Simulation summary

formula & space group & case & functional & remark & result \\
\hline
Ta & P4$_2$/mnm & substitutional Ag impurity, most favorable crystallographically distinct site & RPBE on r²SCAN geometries & not checked against measurements & Ag defect formation energy (reference: elemental bulk Ag) 0.80 eV \\
Ta$_4$N$_3$ & I4/mmm & C at a vacancy trap on the N sublattice, most stable of the inequivalent N sites, C next to 6 Ta, N vacancy formation counted, references diamond and pure N & r²SCAN+rVV10 on rescaled r²SCAN geometries & not checked against measurements & solution energy E$_{sol}$ excluding zero-point energy 1.01 eV \\
MoN & Pnma & Mo-site La, chemical potentials bounded by the elemental phases or spontaneous vacancy formation, competing compounds not considered & RPBE on r²SCAN geometries & not checked against measurements; the perfect host can distort, which makes this less sure & solution energy of La under Mo-rich conditions, relative to bulk La 1.60 eV; solution energy of La under N-rich conditions, relative to bulk La 1.16 eV \\
WN & Pm$\bar{3}$m & Fe in an interstitial position & PBEsol on r²SCAN geometries & not checked against measurements & Fe defect formation energy (reference: elemental bulk Fe) 0.38 eV \\